Computed values

1. α-arsenic tritelluride, vanadium replacing Te (site 1 of 3), x_V = 5.56%: LDA (remark: doubtful: the moment doesn't fit the electron count, so bands are partly filled on this k-mesh) net spin magnetization integrated over the cell 2.832 Bohr magnetons, max. atomic spin moment ms 2.063 Bohr magnetons
2. MoV2CrO6 [R3], Al replacing Mo, 1 out of 4: r²SCAN (remark: not the ground state; doubtful) net spin magnetization integrated over the cell 19 Bohr magnetons, max. atomic spin moment ms 2.466 Bohr magnetons
3. molybdenum ditelluride, Al replacing Mo in a sheet, 1 out of 12: r²SCAN net spin magnetization integrated over the cell 3 Bohr magnetons, max. atomic spin moment ms 0.491 Bohr magnetons
4. CoNa6Se4 [P63mc], neutral Na vacancy (16-fold site), 44 atoms/cell: PBEsol net spin magnetization integrated over the cell 13 Bohr magnetons, max. atomic spin moment ms 2.265 Bohr magnetons
5. KNaPdS2 [Cmc21], neutral Pd vacancy, 50-atom cell: r²SCAN (remark: doubtful) net spin magnetization integrated over the cell 2 Bohr magnetons
6. ZnCuF5 [C2/c], O replacing F (site 1 of 3), 1 out of 20: LDA (remark: not the ground state; doubtful) net spin magnetization integrated over the cell 0.000 Bohr magnetons, max. atomic spin moment ms 0.000 Bohr magnetons
7. FeAg2GeSe4 [Pm], Sb replacing Ge, 1 out of 4: SOGGA (remark: doubtful: the moment doesn't fit the electron count, so bands are partly filled on this k-mesh) net spin magnetization integrated over the cell 0.507 Bohr magnetons, max. atomic spin moment ms 3.212 Bohr magnetons
8. V4MgO10 [P-1], neutral O vacancy (site 3 of 5), 30 atoms/cell: r²SCAN net spin magnetization integrated over the cell 6 Bohr magnetons, max. atomic spin moment ms 1.316 Bohr magnetons
9. α-nickel molybdate, Si replacing Ni (site 2 of 2), 1 out of 4: r²SCAN (remark: doubtful) net spin magnetization integrated over the cell 4 Bohr magnetons, max. atomic spin moment ms 1.616 Bohr magnetons
10. monoclinic gallium(III) selenide, Nb replacing Ga (site 2 of 2), 1 out of 12: r2SCAN+D3(BJ)-ATM net spin magnetization integrated over the cell 2 Bohr magnetons, max. atomic spin moment ms 1.217 Bohr magnetons
11. Al7P5As2 [R3m], Ge replacing As (site 1 of 2), 1 out of 8: PBEsol (remark: doubtful: the moment doesn't fit the electron count, so bands are partly filled on this k-mesh) net spin magnetization integrated over the cell 0.556 Bohr magnetons, max. atomic spin moment ms 0.114 Bohr magnetons
12. molybdenum(VI) dichloride dioxide, N replacing O (site 2 of 2) in a sheet, x_N = 25%: PBEsol net spin magnetization integrated over the cell 1 Bohr magnetons, max. atomic spin moment ms 0.369 Bohr magnetons
13. MgBa2SeO6 [Fm-3m], neutral Mg vacancy, 40 atoms/cell: r²SCAN (remark: doubtful: the moment doesn't fit the electron count, so bands are partly filled on this k-mesh) net spin magnetization integrated over the cell 1.423 Bohr magnetons, max. atomic spin moment ms 0.094 Bohr magnetons
14. Ba3SrNb2O9 [P-3m1], C substituting for O (6-fold site), 1 in 18: mTASK net spin magnetization integrated over the cell 2.026 Bohr magnetons, max. atomic spin moment ms 0.791 Bohr magnetons
15. AlIn7As3Sb5 [P3m1], neutral native Sb interstitial, 48 atoms/cell: r²SCAN (remark: doubtful) net spin magnetization integrated over the cell 0.471 Bohr magnetons, max. atomic spin moment ms 0.091 Bohr magnetons
16. scheelite-type yttrium orthovanadate [I41/a], neutral O vacancy, 24 atoms/cell: PBEsol net spin magnetization integrated over the cell 2 Bohr magnetons, max. atomic spin moment ms 0.967 Bohr magnetons
17. zinc tungstate [P2/c], Ga replacing W, x_Ga = 25%: LDA net spin magnetization integrated over the cell 3 Bohr magnetons, max. atomic spin moment ms 0.734 Bohr magnetons
18. CrZnScO4 [Imma], neutral Sc vacancy, 28 atoms/cell: optB88-vdW (remark: doubtful) net spin magnetization integrated over the cell 0.053 Bohr magnetons, max. atomic spin moment ms 2.095 Bohr magnetons
19. CuK3C4N4 [R3c], As replacing C (2-fold site), 1 out of 8: PBEsol+D3(BJ) net spin magnetization integrated over the cell 1 Bohr magnetons, max. atomic spin moment ms 0.160 Bohr magnetons
20. AlGaPAs [P3m1], Ge replacing P, 1 out of 9: PBEsol+D3 (remark: doubtful) net spin magnetization integrated over the cell 0.000 Bohr magnetons, max. atomic spin moment ms 0.000 Bohr magnetons
21. In5Ga3P4As4 [R3m], neutral P vacancy (site 1 of 4), 48-atom cell: LDA (remark: doubtful: the moment doesn't fit the electron count, so bands are partly filled on this k-mesh) net spin magnetization integrated over the cell 0.634 Bohr magnetons, max. atomic spin moment ms 0.128 Bohr magnetons
22. strontium pyrovanadate [P-1], neutral O vacancy (site 1 of 7), 44 atoms/cell: r²SCAN net spin magnetization integrated over the cell 2 Bohr magnetons, max. atomic spin moment ms 0.677 Bohr magnetons
23. RbMg4Sb3 [R-3m], Bi substituting for Mg (4-fold site), 1 in 16: PBEsol (remark: doubtful: the moment doesn't fit the electron count, so bands are partly filled on this k-mesh) net spin magnetization integrated over the cell 0.525 Bohr magnetons, max. atomic spin moment ms 0.100 Bohr magnetons
24. L12-ordered Pt3Co, Be replacing Co, 1 out of 8: HSEsol (remark: doubtful) net spin magnetization integrated over the cell 21.3 Bohr magnetons
25. AcSrO2I [I4mm], Te replacing I, 1 out of 5: LDA net spin magnetization integrated over the cell 1 Bohr magnetons, max. atomic spin moment ms 0.372 Bohr magnetons
26. molybdenite (molybdenum disulphide) [P63/mmc], Cu replacing Mo, x_Cu = 25%: r²SCAN (remark: doubtful) net spin magnetization integrated over the cell 0.131 Bohr magnetons, max. atomic spin moment ms 0.034 Bohr magnetons
27. YbRh2 [Fd-3m], neutral Yb vacancy, 24-atom cell: r²SCAN (remark: doubtful; 4f moments left out) net spin magnetization integrated over the cell 2.934 Bohr magnetons
28. RbScGeCl6 [P312], neutral Cl vacancy, 27-atom cell: mTASK net spin magnetization integrated over the cell 1 Bohr magnetons, max. atomic spin moment ms 0.356 Bohr magnetons
29. PuSrO4 [R-3m], Ta replacing Pu, x_Ta = 25%: PBEsol net spin magnetization integrated over the cell 5 Bohr magnetons, max. atomic spin moment ms 1.772 Bohr magnetons
30. NpNaCO5 [Pmn21], neutral native Na interstitial, 32 atoms/cell: HLE16 net spin magnetization integrated over the cell 9.002 Bohr magnetons, max. atomic spin moment ms 2.822 Bohr magnetons
31. RuLa2NaO6 [P21/c], Li replacing Na, 1 out of 4: r²SCAN (remark: not the ground state) net spin magnetization integrated over the cell 12 Bohr magnetons, max. atomic spin moment ms 1.759 Bohr magnetons
32. Cd2STe [R3m], neutral Cd-on-Te antisite (site 2 of 4), 48-atom cell: LDA (remark: doubtful) net spin magnetization integrated over the cell 0.000 Bohr magnetons